{"compound": "Co6Cu(0 0 1) surface", "space_group": "C2/m", "system": "14.7 Å film", "method": "MACE-MPA-0 (machine-learned potential)", "E_surf [J m-2]": 2.67}
{"compound": "LaRh6Ge3As", "space_group": "P-6m2", "method": "DFT-HSE06", "density of states within about 0.4 eV of the Fermi energy [states/eV per atom]": 0.260}
{"compound": "antiperovskite Ti3InN", "system": "substitutional Ge impurity at the In site, 12.5% Ge", "method": "DFT-PBEsol", "calculated gap between the highest occupied and lowest unoccupied levels [eV]": 0.000}
{"compound": "Pb5SSe2Te2(0 1 0) surface", "space_group": "Imm2", "system": "9.3 Å film", "method": "DFT-HSE06", "ionization energy [eV]": 4.69}